{"compound": "Fe3NiPt2", "space_group": "C2/m", "method": "r²SCAN", "net magnetization [μ_B/atom]": 1.8}
{"compound": "Zr6RhGa2", "space_group": "P-62m", "method": "r²SCAN", "net magnetization [μ_B/atom]": 0.0}
{"compound": "La4IrCu2Si3HCl", "space_group": "P3m1", "method": "GGA-PBEsol", "B0 [GPa]": 77}
{"compound": "SrY2Se4", "space_group": "Pnma", "method": "r2SCAN+rVV10", "volume [Å³ per atom]": 28}
{"compound": "TcHg7GeAs6P6 (01-12) surface", "space_group": "R3", "method": "r2SCAN+rVV10", "remark": "perhaps lowered by a distortion", "specific surface energy [J/m^2]": 0.3}
{"compound": "magnesium arsenate", "space_group": "Cmce", "method": "HSE", "volume [Å³ per atom]": 11}
{"compound": "Li18Cd11Sn9SbHS39", "space_group": "P1", "system": "neutral vacancy on the Cd sublattice (VCd), cadmium-rich environment", "method": "r²SCAN", "E_form [eV]": 0.5}
{"compound": "LaMo2Si2C", "space_group": "P4/mmm", "method": "r²SCAN", "B0 [GPa]": 174}
{"compound": "La5Se2S5", "space_group": "C2/m", "method": "r²SCAN", "E_f [eV per atom]": -2.4}
{"compound": "Y19Hf2N23", "space_group": "P4/mmm", "method": "r²SCAN", "crystallographic density Dx [g/cm3]": 6.12, "energy relative to the most stable decomposition products [meV per atom]": 53, "E_coh per atom [eV per atom]": 6.41, "electronic density of states at the Fermi level N(EF) [per eV per atom]": 0.13}
{"compound": "LiCa2Mg12Ni4AlO20", "space_group": "C2/m", "method": "r2SCAN+U+rVV10", "minimum interband spacing to the next-higher band over near-edge electron states [eV]": 0.00, "lightest principal electron mass [m₀]": 2.00, "largest principal value of the conduction-band effective mass tensor [m₀]": 37.33, "magnitude of the exchange splitting of the conduction band edge [eV]": 0.00, "splitting between the lowest and next conduction bands at the conduction band minimum [eV]": 0.02, "minimum splitting between the top two valence bands near the VBM [eV]": 0.00}
{"compound": "Mg4P2IBr", "space_group": "I-4", "method": "r2SCAN+rVV10", "crystallographic density Dx [g/cm3]": 2.69, "E_coh per atom [eV per atom]": 3.04}
{"compound": "K2Pb3O4", "space_group": "P1", "method": "r²SCAN", "net magnetization [μ_B/atom]": 0.0}
{"compound": "SnIr2Te2Se", "space_group": "P2_1", "method": "r2SCAN+rVV10", "volume [Å³ per atom]": 21}
{"compound": "Mg10Ni3O16 (101) surface", "space_group": "Pmmn", "system": "non-spin-polarized", "method": "r²SCAN", "specific surface energy [J/m^2]": 2.1}
{"compound": "BaMoO2F4", "space_group": "P1", "method": "derived from HSE06, and from the study of self-trapping (r2SCAN, with the carrier's self-interaction removed), with any spin-orbit correction", "calculated bandgap with any SOC correction, minus the depth of the hole polaron level [eV]": 1.99}
{"compound": "Hf15Ti4C16As4", "space_group": "P-3m1", "method": "r2SCAN+rVV10", "crystallographic density Dx [g/cm3]": 10.90, "energy relative to the most stable decomposition products [meV per atom]": 37, "E_coh per atom [eV per atom]": 7.61, "electronic density of states at the Fermi level N(EF) [per eV per atom]": 0.25}
{"compound": "Li4TaN3", "space_group": "Ibca", "system": "(010) surface", "method": "r²SCAN", "remark": "on (010), next to Li and N", "r2SCAN final-state (FS) energy of H2 split into neighbouring adsorbates [eV]": -0.68}
{"compound": "Cr3Si-type Ta3Pt", "method": "r²SCAN", "E_f [eV per atom]": -0.5}
{"compound": "Ti2Pt3AlGe3", "space_group": "P3m1", "method": "r²SCAN", "B0 [GPa]": 159}
{"compound": "Cu2CdSnTe3S", "space_group": "Cm", "method": "r2SCAN+rVV10", "E_f [eV per atom]": -0.3}
{"compound": "Mg4ZnO5 (110) surface", "space_group": "I4/mmm", "method": "the study of adsorption in HSE06 (starting from r2SCAN's structures)", "remark": "at this coverage", "ΔE_H* (HSE06) [eV]": 1.49}
{"compound": "NaY14Ga3S12 (301) surface", "space_group": "Cm", "method": "r²SCAN", "specific surface energy [J/m^2]": 0.7}
{"compound": "Cd15ZnSe16S16", "space_group": "P1", "method": "r²SCAN", "crystallographic density Dx [g/cm3]": 5.36, "energy relative to the most stable decomposition products [meV per atom]": 85, "E_coh per atom [eV per atom]": 2.65}
{"compound": "RbAsS6", "space_group": "Pc", "method": "r2SCAN+rVV10", "net magnetization [μ_B/atom]": 0.0}
{"compound": "NaTiW3Si8N16", "space_group": "P-6m2", "method": "r2SCAN+rVV10", "area-averaged γ of the equilibrium crystal shape (ECS) [J/m^2]": 0.92, "surface area fraction of the dominant form on the equilibrium crystal shape [%]": 76, "flatness of the Wulff construction": 6.76, "elongation of the equilibrium crystal habit": 1, "equilibrium morphology sphericity": 0.55, "formation energy of a 5 nm nanoparticle [eV per atom]": -1.054}
{"compound": "La3TaSeS6", "space_group": "P6_3", "method": "r²SCAN", "B0 [GPa]": 56}
{"compound": "Sc3GaO6", "space_group": "P2_1/m", "method": "r2SCAN+rVV10", "modulus of rigidity [GPa]": 50, "E [GPa]": 130}
{"compound": "Zr5ZnSb2", "space_group": "C2", "method": "r2SCAN+rVV10", "B0 [GPa]": 118}
{"compound": "V5N6", "space_group": "P6_3/mcm", "method": "r2SCAN-L", "volume [Å³ per atom]": 9}
{"compound": "Ba24MgZr5O36", "space_group": "P-1", "method": "r2SCAN0", "crystallographic density Dx [g/cm3]": 6.05, "energy relative to the most stable decomposition products [meV per atom]": 86}
{"compound": "BaMg3Ga2Ge2O10Cl2", "space_group": "P-1", "method": "r²SCAN", "crystallographic density Dx [g/cm3]": 4.36, "energy relative to the most stable decomposition products [meV per atom]": 35, "E_coh per atom [eV per atom]": 5.00}